{"formula": "monoclinic HfO2", "sg": "P21/c", "case": "vacancy-Ba pair (VO–BaHf), 3-coordinate O site, mean O–Hf bond length 2.08 Å, spin-only moments 1 μB (charge +1) and 0 μB (charge 0)", "xc": "r2SCAN", "remark": "one charge is never the lowest (negative U); such barriers missed their lab check, and real ones can be far lower", "classical capture barrier from the configuration-coordinate curves (electron capture at charge +1) [eV]": 1.70}
{"formula": "4H-SiC", "case": "vacancy-Cl pair (VSi–ClC), Si_h–C_k site pair, total magnetization 1 μ_B (q = +2) and 2 μ_B (q = +1)", "xc": "DD-r²SCAN", "remark": "the spin is unsure; may be a broken-symmetry spin state; such barriers missed their lab check, and real ones can be far lower", "classical capture barrier from the configuration-coordinate curves (hole capture at charge +1) [eV]": 0.32, "Marcus capture barrier (hole capture at charge +1) [eV]": 0.43}